Computed values

[r2SCAN+rVV10] low-cristobalite SiO₂(101) carrying 4.9 single (non-geminal) silanols per nm², Mo(CO)6 adsorbed, supercell area of 1.63 nm²: minimum O(molecule)–H(surface) distance = 2.53 Å, net charge of the adsorbed molecule by Bader charge analysis = -0.01 e
[transition-state theory on optB88-vdW//r2SCAN+rVV10] amorphous HfO2 with 6.7 OH per nm², reaction O-[C4H12NSi]* + Hf(OiPr)4 → O-Hf(OiPr)3* + [C4H12NSi]OiPr (Hf(OiPr)4 = tetraisopropoxohafnium) at a full inhibitor layer of bis(dimethylamino)dimethylsilane (bound by SiMe2(NMe2)2 + H* → SiC4H12N* + C2H7N; 1.7 per nm²), 1.19 nm² cell, gas at 10 Pa (remark: not checked against measurements; crowded by its periodic images; one patch of a glass that a learned potential made; with estimated vibrations): decadic logarithm of the rate coefficient in s⁻¹ for reaction out of the adsorbed state at 250 °C = -8.0
[transition-state theory on r2SCAN+rVV10] bare molybdenum(110), reaction C5H9O* + H2 → C5H10O + H* at a full inhibitor layer of pivalic acid (bound by tBuCOOH → C5H9O* + O* + ½ H2; 2.6 per nm²), A = 1.54 nm², P = 10 Pa (remark: this method missed its lab check on layers' densities and losses): EA (Arrhenius) for volatile product desorption at 250 °C = 2.40 eV, log10 of the prefactor of desorption of the gaseous product in s⁻¹ at 250 °C = 19.1, log10 k in s⁻¹ for the product desorption step at 250 °C = -4.0
[transition-state theory on rev-vdW-DF2//r2SCAN+rVV10] bare Cu(111), dimethylbis(methylcyclopentadienyl)hafnium adsorbed on a full inhibitor layer of butanethiol (bound by BuSH → C4H9S* + ½ H2; 6.1 per nm²), 1.48 nm² cell, gas at 10 Pa (remark: not checked against measurements; with estimated vibrations): log10(equilibrium coverage) of the molecularly adsorbed species at 250 °C, as a fraction of sites and with reactions neglected = -11.1
[r2SCAN+rVV10] fluorine-functionalized amorphous Al₂O₃ at a coverage of 7.2 F/nm², reaction Ru(EtCp)2 → Ru(EtCp)* + EtCp* (Ru(EtCp)2 = bis(ethylcyclopentadienyl)ruthenium), supercell area of 1.11 nm² (remark: one patch of a glass that a learned potential made; the slab has a lower form): length of the Ru-F bond created by the reaction, measured in the product = 2.17 Å, length of the C-Al bond created by the reaction, measured in the product = 2.36 Å
[transition-state theory on optB88-vdW//r2SCAN+rVV10] bare cubic TaN(100), distorted, reaction Hf(NMe2)4 → Hf(NMe2)3* + NMe2* (Hf(NMe2)4 = tetrakis(dimethylamido)hafnium) at a full inhibitor layer of 3-hexyne (bound by hexyne → C6H9* + ½ H2; 3.2 per nm²), less one molecule per cell,, 1.54 nm² cell, gas at 10 Pa (remark: not checked against measurements; from a constrained structure, not a true saddle; its electronic state is in doubt; the ideal slab's distortion is peculiar to this cell; with estimated vibrations): decadic logarithm of the rate coefficient in s⁻¹ for reaction out of the adsorbed state at 250 °C = -6.4
[transition-state theory on ωB97M-V//r2SCAN+rVV10] H-terminated Si₀.₅Ge₀.₅(100)-(2×1) (one H per dimer atom), (cyclopentadienyl)tris(dimethylamido)hafnium adsorbed, A = 1.22 nm², P = 10 Pa (remark: not checked against measurements; one random arrangement of the alloy): log10(equilibrium coverage) of the molecularly adsorbed species at 250 °C, as a fraction of sites and with reactions neglected = -8.0
[HSE06-D3(BJ)//r2SCAN+rVV10] amorphous Si3N4 with 4.3 NH2 and 4.3 NH per nm², reaction [C7H5O2]* + MoO2Cl2 → Cl* + [C7H5O2]MoO2Cl at a full inhibitor layer of benzoic acid (bound by PhCOOH + NH2* → C7H5O2* + NH3; 4.3 per nm²), less one molecule per cell,, 1.16 nm² cell (remark: not checked against measurements; an unconfirmed saddle; its edge-sharing tetrahedra may be unusually reactive; one patch of a glass that a learned potential made; the slab has a lower form): ETS relative to the separated reactants = 1.22 eV, activation barrier from the adsorbed state = 1.98 eV
[optB88-vdW//r2SCAN+rVV10] (0001) facet of hexagonal La₂O₃ bearing 10.0 hydroxyl (OH) groups per square nanometer, reaction O-H* + Ru(tmm)(CO)3 → O-Ru(CO)3(tmm·H)* (Ru(tmm)(CO)3 = tricarbonyl(trimethylenemethane)ruthenium), supercell area of 1.20 nm² (remark: r2SCAN+rVV10 missed its lab check on barriers; includes a rearrangement of the surface; the saddle may be that of another motion; the slab has a lower form; the surface has many forms, and lower ones may exist): activation barrier from the adsorbed state = 0.90 eV
[transition-state theory on rev-vdW-DF2//r2SCAN+rVV10] bare tungsten(110), reaction Hf(NMe2)4 → Hf(NMe2)3* + NMe2* (Hf(NMe2)4 = tetrakis(dimethylamido)hafnium) at a full inhibitor layer of (dimethylamino)dimethyl(octyl)silane (bound by SiMe2(nOct)(NMe2) → SiC11H26N* + CH3*; 1.3 per nm²), A = 1.48 nm², P = 10 Pa (remark: not checked against measurements; an unconfirmed saddle; its electronic state is in doubt; the inhibitors move aside, over an unknown barrier; with estimated vibrations): decadic logarithm of the rate coefficient in s⁻¹ for reaction out of the adsorbed state at 250 °C = -11.2
[r2SCAN+rVV10] wz-CoO(0001) with 5.7 bridging OH nm⁻², as a model of the native oxide on cobalt, reaction C4H12NSi* + H2 → C4H13NSi + H* at a full inhibitor layer of bis(dimethylamino)dimethylsilane (bound by SiMe2(NMe2)2 + H* → SiC4H12N* + C2H7N; 2.8 per nm²), supercell area of 1.40 nm²: length of the H-O bond created by the reaction, measured in the product = 0.96 Å
[rev-vdW-DF2//r2SCAN+rVV10] bare ruthenium(0001), bis(ethylcyclopentadienyl)ruthenium adsorbed on a full inhibitor layer of p-toluidine (bound by toluidine → C7H8N* + ½ H2; 1.9 per nm²), supercell area of 1.57 nm² (remark: not checked against measurements): E_ads of the molecule (negative = bound) = -0.75 eV
[transition-state theory on r2SCAN+rVV10] bare TiN(100) surface, reaction [C4H9S]* + Y(MeCp)3 → MeCp* + [C4H9S]Y(MeCp)2 (Y(MeCp)3 = tris(methylcyclopentadienyl)yttrium) at a full inhibitor layer of butanethiol (bound by BuSH → C4H9S* + ½ H2; 5.6 per nm²), less one molecule per cell,, A = 1.78 nm², P = 10 Pa (remark: not checked against measurements; from a constrained structure, not a true saddle; its electronic state is in doubt; the reference layer relaxed to a lower form; with estimated vibrations): Arrhenius activation energy of the reaction from the adsorbed state at 250 °C = 4.29 eV, log₁₀ of the Arrhenius prefactor for the surface reaction starting from the adsorbed state, in s⁻¹, at 250 °C = 12.0, decadic logarithm of the rate coefficient in s⁻¹ for reaction out of the adsorbed state at 250 °C = -29.4
[r2SCAN+rVV10] native copper oxide modeled as Cu₂O(100) with 5.6 bridging OH nm⁻², reaction O-H* + MoO2(acac)2 → O-MoO2(acac)* + Hacac (MoO2(acac)2 = bis(acetylacetonato)dioxomolybdenum), supercell area of 1.43 nm² (remark: this method missed its lab check on barriers; a lower path may exist; crowded by its periodic images; the saddle covers only part of the step): activation barrier from the adsorbed state = 0.72 eV, ETS relative to the separated reactants = -0.97 eV
[transition-state theory on HSE06-D3(BJ)//r2SCAN+rVV10] hydroxylated rutile SnO₂(110) (4.7 terminal and 4.7 bridging OH per nm²), reaction O-[C3H9Si]* + Hf(NMe2)4 → O-Hf(NMe2)3* + [C3H9Si]NMe2 (Hf(NMe2)4 = tetrakis(dimethylamido)hafnium) at a full inhibitor layer of (dimethylamino)trimethylsilane (bound by SiMe3(NMe2) + H* → SiC3H9* + C2H7N; 2.3 per nm²), A = 1.29 nm², P = 10 Pa (remark: not checked against measurements; a higher saddle may lie on the way; an unconfirmed saddle; its electronic state is in doubt; may be too low, as electrons probably enter the slab's coarsely sampled conduction band; other bonds change too; sensitive to the slab's thickness; the true top may be higher; with estimated vibrations): log10 of the reverse rate constant in s⁻¹ at 250 °C = -10.3
[transition-state theory on HSE06-D3(BJ)//r2SCAN+rVV10] Si(100)-2×1 fully covered by H–Si–Si–OH dimers with the same orientation along the row, reaction Si-H* + RuCp2 → Si-Ru(C5H5)* + CpH (with further changes of bonds; RuCp2 = bis(cyclopentadienyl)ruthenium), A = 1.18 nm², P = 10 Pa (remark: r2SCAN+rVV10 missed its lab check on sticking probabilities): decadic logarithm of the rate coefficient in s⁻¹ for reaction out of the adsorbed state at 250 °C = -10.1
[r2SCAN+rVV10] hydroxylated wurtzite ZnO(0001), with 5.6 bridging OH per nm², tricarbonyl(2,3-dimethylbutadiene)ruthenium adsorbed, 1.08 nm² cell (remark: a lower, reacted state exists; the polar slab has an unscreened field): change in the surface-normal dipole moment per cell on adsorption, positive if its positive end is on the vacuum side = -0.23 e Å, shift in the adsorption energy due to zero-point vibrations = 0.01 eV, adsorption entropy from harmonic vibrational frequencies at 250 °C and 1 bar = -191 J/(mol K)
[rev-vdW-DF2//r2SCAN+rVV10] amorphous MoO₃ with an OH density of 4.1 nm⁻², as a model of native Mo oxide, reaction C4H9S* + H2O → BuSH + OH* at a full inhibitor layer of butanethiol (bound by BuSH + OH* → C4H9S* + H2O; 4.1 per nm²), supercell area of 1.46 nm² (remark: r2SCAN+rVV10 missed its lab check on layers' densities and losses; from a constrained structure, not a true saddle; one patch of a glass that a learned potential made): activation barrier from the adsorbed state = 1.31 eV, ETS relative to the separated reactants = 0.89 eV
[ωB97M-V//r2SCAN+rVV10] amorphous Si₂N₂O substrate exposing 1.7 NH₂, 3.4 OH and 3.4 NH sites per square nanometer, reaction O-H* + Ru(PhEt)(Et-chd) → O-Ru(PhEt)(Et-chd·H)* (Ru(PhEt)(Et-chd) = (1-ethyl-1,4-cyclohexadiene)(ethylbenzene)ruthenium), supercell area of 1.18 nm² (remark: r2SCAN+rVV10 missed its lab check on barriers; a lower path may exist; its edge-sharing tetrahedra may be unusually reactive; one patch of a glass that a learned potential made; the slab has a lower form): activation barrier from the adsorbed state = 1.77 eV, ETS relative to the separated reactants = 0.65 eV